Crystal; Symmetry; Functional; Result
Ti4AgIn; #65; r2SCAN; mean atomic volume 17.8 Å3/atom
Rb2LiGdI6; #225; r²SCAN+rVV10; m(Gd) 7.00 μB